Computed values

encounter complex in the gas-phase protolytic reaction of Sc(OH)2Br with H2O yielding Sc(OH)3 and HBr, singlet
functional: ωB97X-D3(BJ)
Sc-Br distance (bond that the reaction breaks): 2.52 Å
Sc-Br Mayer bond order (bond that the reaction breaks): 0.82
H-O distance (bond that the reaction breaks): 0.97 Å
H-O Mayer bond order (bond that the reaction breaks): 0.94
Sc-O distance (bond that the reaction forms): 2.23 Å
Sc-O Mayer bond order (bond that the reaction forms): 0.35